4H-SnS2 (P6_3mc, #186), nanosheet, 1 layer; HSE06@PBE; ionization potential: 7.3 eV [experiment: SnS2 (P-3m1): ionisation energy 6.44 eV (single crystal, 300 K, slight surface contamination, possible band bending, XPS)]
Nb1 Sb1 Te4 (P2/m, #10), Mo_Nb defect, 1 in 4; MACE-MPA-0 (machine-learned potential) (remark: doubtful: it relaxed to a cell whose proportions differ from the given one's by over 8%); substitution energy: 0.9 eV
Al1 Ti3 (P6_3/mmc, #194), under -2.25% of biaxial strain in the (0001) plane; vdW-DF-C09; theoretical gap between filled and empty levels: 0.000 eV
Al1 N2 W1 (P3m1, #156); SevenNet-0 (machine-learned potential); lowest optical phonon at the zone centre (negative if imaginary): 103.0 cm⁻¹
orthorhombic NiSi (Pnma, #62); GGA-PBE (remark: doubtful: it includes the strain energy of another functional's geometry); energy of formation: -0.5 eV per atom [experiment: formation enthalpy -85.3 kJ/mol, or -0.442 eV/atom (298 K)]
(010) α′-Ga2S3 surface (Cc, #9), 6.6 Å film; GGA-PBEsol; ionization potential: 6.0 eV
Zn5S2Te3 (Cm), neutral Zn-on-Te antisite (site 3 of 3), 30-atom cell, from the pure elements; GGA-PBE (remark: doubtful: it includes the strain energy of another functional's geometry); defect formation energy: 2.9 eV
Se1 Te1 W1, nanosheet; HSE06@PBE (remark: doubtful); ionization potential: 5.5 eV
(11-20) Sn1 Ti2 surface (P6_3/mmc, #194), 7.0 Å film; DFT-LDA; density of states within about 0.2 eV of the Fermi level: 1.319 states/eV per atom
W4Se7Te (P3m1), neutral Se vacancy (site 5 of 7), 36-atom cell, from the pure elements; rev-vdW-DF2 (remark: doubtful: it includes the strain energy of another functional's geometry); defect formation energy: 2.9 eV
Ag2 Al2 Cu1 (Immm, #71); EAM (force field) (remark: doubtful: it relaxed to a cell whose proportions differ from the given one's by over 8%); bulk modulus: 120 GPa
C1 Ta1 (P6_3mc, #186), neutral C_i defect, 32-atom cell, C-rich; PW91 (remark: doubtful: it includes the strain energy of another functional's geometry); defect formation energy: 2.1 eV
(110) rocksalt BaS surface, 13.7 Å film; GGA-PBEsol; mean distance to the nearest neighbour: 3.057 Å; distance between the film's outermost nuclei: 10.99 Å; shortest distance between two atoms: 3.021 Å
ordered Hf0.5Zr0.5Br2Cl2 (P2, #3); MACE-MPA-0+D3(BJ) (machine-learned potential); energy of formation: -1.9 eV per atom
Pd2GeSi (Pmn21), (100) surface, 3.5 Å film; GGA-PBEsol; density of states within about 0.2 eV of the Fermi level: 0.403 states/eV per atom
Ge3 Si4 (P1, #1), neutral Si_Ge defect (site 1 of 6), 28-atom cell, Si-rich; GGA-PBE; defect formation energy: 0.0 eV